- Ta8W in P-31m, face: (2 2 1): r2SCAN+rVV10 {221} Wulff area fraction 10 %